Calculated properties

Co2AgAl (P3m1), +2% uniaxial strain along [1-100], other dimensions held by r2SCAN+rVV10 -> net spin moment 0.92 μB/atom
SrBrCl (No. 123), 2 + 2 superlattice by GGA-PBEsol -> V/N 30.0 Å³/atom
In2BiSbS6 (No. 31) by r²SCAN -> V/N 24.6 Å³/atom
RuPt (No. 166) by r²SCAN -> density of states within about 0.2 eV of the Fermi energy 0.910 states/eV per atom, mean Fermi speed 5.615 10⁵ m/s
Heusler HfCo2Sn by r²SCAN -> density of states within about 0.2 eV of the Fermi energy 0.182 states/eV per atom, mean Fermi speed 5.510 10⁵ m/s, electron spin polarization in an energy window around EF 98.57 %, largest single-site spin moment (m_max) 1.211 μ_B
KRbCu2ZrTe4 (P2) by SG4 -> conduction-band effective mass 0.52 m_e
Cd5HgS6 (No. 1) by PET-OMat-S+D3(BJ) (machine-learned potential) -> max. Γ phonon freq. (computed cell) 316.2 cm-1, ΔH_mix relative to HgS (P3221) and CdS (P3221) 5.341 meV per atom
Nb2Pd3 (Immm), -3% uniaxial strain along [010] by r²SCAN -> V/N 15.8 Å³/atom
VMnIrPt (Pmmm) by r2SCAN-L (remark: doubtful) -> net spin moment 0.44 μB/atom
MgYCuGa (F-43m) by WC -> theoretical Eg 0.00 eV
Ti2Ru4IrAl3 (No. 99) by PET-OMat-S (machine-learned potential) -> bulk modulus B0 205 GPa
PbTa2O6 (No. 123) by r2SCAN+rVV10 -> enthalpy of formation -2.77 eV per atom